Computed values

Sc$_{3}$AlO$_{6}$ (R$\bar{3}$, #148), (10$\bar{1}$1) slab, a half layer of Sc termination above O and ScO$_{2}$, from the bulk band edges
functional: r2SCAN
EA: 1.69 eV

Sc2Zr2O7 (C2/m), (001) surface, ending in half a plane of Sc over 2 O, from the bulk band edges
functional: r2SCAN
VBM depth below vacuum: 6.68 eV

silver metagermanate (P2$_{1}$2$_{1}$2$_{1}$, #19), (001) slab, Ag termination above O
functional: r2SCAN
specific surface energy: 0.82 J m-2

Li2CdSiS4 (Pmn21), N on S's site, site 2a at 0 0.69 0.34
functional: DD-RSH-CAM
(0/-) defect level above the top of the valence band: 1.94 eV
(0/-) defect level below the bottom of the conduction band: 2.83 eV

ordered Ga$_{0.5}$Al$_{0.5}$Sb (P$\bar{4}$m2, #115), neutral missing Al atom, Al-rich limit
functional: r²SCAN+rVV10
formation energy: 2.75 eV

WMo$_{2}$Te$_{2}$Se$_{4}$ (P3m1, #156), missing Se atom, 1a site, fractional coordinates 0, 0, 0.39, growth limit where the defect forms most readily
functional: r²SCAN+rVV10 with HSE06 band edges
defect formation enthalpy with the Fermi energy at midgap: 2.39 eV

Ni(BF$_{4}$)F (C2/c, #15), (110) slab, F termination above B, F and F
functional: r²SCAN+U
empty surface state depth below E$_{C}$: 0.39 eV
direction-averaged surface stress (tensile positive): 0.3 N/m

Li$_{2}$MgBr$_{4}$ (Cmmm, #65), missing Mg atom
functional: r²SCAN with HSE06 band edges
zero-phonon line for electron capture in charge state -1: 3.70 eV
reorganisation energy λ for electron capture by a centre of charge -1: 1.64 eV
average phonon energy for electron capture in charge state -1: 23 meV
lower-bound estimate of the Huang–Rhys parameter S for electron trapping in charge state -1: 70.7
classical electron capture barrier for charge state -1: 0.65 eV
emission peak energy for radiative electron capture in charge state -1: 2.06 eV